First-principles data

r2SCAN run on Ba3Pd4In2 (#12) finished: states at the Fermi level = 0.47 per eV per atom
r2SCAN run on Co2TiGa (Fm-3m) finished: states at the Fermi level = 0.26 per eV per atom
r2SCAN run on In2Ga4Sn (#65) finished: states at the Fermi level = 0.41 per eV per atom
r²SCAN+rVV10 run on Ba6RhI3Br2 (#12) finished: states at the Fermi level = 0.25 per eV per atom
r2SCAN run on NbPd6Zn (#123) finished: states at the Fermi level = 0.37 per eV per atom
r2SCAN run on Mg2Zn15Al2 (#166) finished: states at the Fermi level = 0.26 per eV per atom
r2SCAN run on Ca2In (#62) finished: states at the Fermi level = 0.65 per eV per atom
r2SCAN run on Ca2Y3Sn4 (#14) finished: states at the Fermi level = 0.29 per eV per atom